With LAK on r2SCAN geometries, we obtain for InGaZnO4 (R3m) doped with cerium to 7.7×10²⁰ atoms/cm³ (6.25% of the gallium sites) (crystal with Ga and Zn in separate layers, periodic array of neutral dopants, at the undoped r2SCAN lattice, no spin-orbit coupling) (remark: not checked against measurements; its carriers are neither clearly free nor bound) a mean energy of the lowest majority-spin Ce f level in the conduction band (above the valence band edge) of 2.47 eV, a bottom of the lowest majority-spin Ce f level in the conduction band (above the valence band edge) of 2.41 eV, a top of the lowest majority-spin Ce f level in the conduction band (above the valence band edge) of 2.50 eV, a filling of the lowest majority-spin Ce f level in the conduction band of 89 % and a share on Ce of the lowest majority-spin Ce f level in the conduction band of 85 %.